We ran HISS on Ca2NI [P6_3/mmc] (under 1 GPa) and found that its computed smallest direct gap is 4.057 eV.
We ran M05-2X on Ba2ScBiO6 [R-3] ((0001) in-plane biaxial strain of +2%) and found that its computed smallest direct gap is 6.671 eV.